Calculated properties

At the ωB97M-V//ωB97X-D3(BJ) level, the gas-phase dissociative ionization e⁻ + Et2O → CH3CH2OCH2 + CH3⁺ + 2 e⁻ (parent molecule: diethyl ether) shows a thermochemical threshold E_th(0 K) of 13.41 eV. According to PBE0-D3(BJ)//ωB97X-D3(BJ), the gas-phase dissociative electron attachment e⁻ + GaMe3(PMe3) → GaMe3⁻ + PMe3 (remark: not checked against measurements) has a thermochemical threshold E_th(0 K) of 0.95 eV. At the B2GP-PLYP-D3(BJ)//ωB97X-D3(BJ) level, the dissociative ionization channel e⁻ + NiPr → CH3CHN⁺ + CH3 + 2e⁻ (gas phase, rearranged cation) (parent molecule: isopropylnitrene) (remark: not checked against measurements) shows a thermochemical threshold E_th(0 K) of 7.18 eV. At the B2GP-PLYP-D3(BJ)//ωB97X-D3(BJ) level, the gas-phase dissociative ionization e⁻ + BEtCl → BCl + C2H5⁺ + 2 e⁻ (remark: not checked against measurements) shows a thermochemical threshold E_th(0 K) of 10.77 eV. According to r2SCAN-D4//ωB97X-D3(BJ), the electron-induced heterolytic cleavage ZnF(NH2) → Zn(NH2)⁺ + F⁻ in the gas phase (remark: not checked against measurements) has a thermochemical threshold E_th(0 K) of 10.20 eV. According to r2SCAN-D4//ωB97X-D3(BJ), the electron-impact fragmentation of HfCl2(NH3) gas into the anion HfCl2⁻ and the cation NH3⁺ (remark: not checked against measurements) has a thermochemical threshold E_th(0 K) of 9.63 eV. At the PBE0-D3(BJ)//ωB97X-D3(BJ) level, the OH⁻ + Os DEA channel of gaseous Os(OH) (remark: not checked against measurements; includes a large, rough spin-orbit shift) shows a thermochemical threshold E_th(0 K) of 2.14 eV. According to r2SCAN-D4//ωB97X-D3(BJ), the gas-phase dissociative ionization e⁻ + MoMe(CO) → MoMe⁺ + CO + 2 e⁻ (remark: not checked against measurements) has a thermochemical threshold E_th(0 K) of 8.66 eV. According to B2GP-PLYP-D3(BJ)//ωB97X-D3(BJ), the gas-phase ion-pair formation e⁻ + Ni(MeCp)F → Ni(MeCp)⁺ + F⁻ + e⁻ (remark: not checked against measurements; a ground state's spin is unsure) has a thermochemical threshold E_th(0 K) of 8.52 eV. At the r2SCAN-D4//ωB97X-D3(BJ) level, the gas-phase dissociative electron attachment e⁻ + HMe-amd → CH3NHCNCH3 + CH3⁻ (parent molecule: N,N'-dimethylacetamidine) (remark: not checked against measurements) shows a thermochemical threshold E_th(0 K) of 3.60 eV. At the CCSD(T)//ωB97X-D3(BJ) level, the gas-phase ion-pair formation e⁻ + SeMeCl → SeCl⁻ + CH3⁺ + e⁻ (remark: not checked against measurements) shows a thermochemical threshold E_th(0 K) of 9.96 eV. At the r2SCAN-D4//ωB97X-D3(BJ) level, the gas-phase dissociative electron attachment e⁻ + GeCl3(NHtBu) → GeCl3⁻ + NHtBu (remark: not checked against measurements) shows a thermochemical threshold E_th(0 K) of -0.64 eV.